Computed values

| Formula | Space group | Functional | Volume [Å³ per atom] |
|---|---|---|---|
| Hf1 Se1 | I41md | r²SCAN+rVV10 | 19 |
| B2 Ca1 Mn1 O6 | R-3c | DFT (r2SCAN) | 10 |
| Rh1 Sr1 | I41/amd | DFT (r2SCAN) | 27 |
| Al1 In2 Li3 Te6 | I-42d | r²SCAN+rVV10 | 32 |
| Ag2 Hg2 S2 Se3 Si1 | C2 | DFT (r2SCAN) | 25 |
| Ni1 Rh2 Ti1 | P4/mmm | DFT (r2SCAN) | 13 |
| Ag1 Ba1 F1 S1 | P4/nmm | r²SCAN+rVV10 | 21 |
| Cs1 Nb4 S4 Ta18 | P4/mmm | DFT (r2SCAN) | 20 |
| NaLi10Ca4NbSi4S20 | I222 | r²SCAN+rVV10 | 20 |
| Al2WN4 | I-4 | r²SCAN+rVV10 | 13 |
| Ba1 Ga2 Te4 | Fddd | r²SCAN+rVV10 | 35 |
| Ti3Al7Ge2 | C2/m | DFT (r2SCAN) | 16 |